Computed values

Formula & Symmetry & System & Functional & Result \\
\hline
SnSiGe$_2$(11$\bar{2}$0) & P3m1 & 8.2 Å film, hydrogen-capped & LDA & ionisation energy 4.8 eV \\
orthorhombic Ni$_3$Sn$_2$(100) & - & 14.1 Å film & r2SCAN & calculated band gap 0.0 eV \\
RhCuAl$_2$ & Pmm2 & neutral V$_{\mathrm{Rh}}$ center (site 3 of 3), 24-atom cell & SCAN & density of states within about 0.4 eV of the Fermi energy 0.281 states/eV per atom \\
hexagonal CdS & - & Au$_{\mathrm{Cd}}$ center, 1 in 18 & PBEsol & substitution energy 2.4 eV \\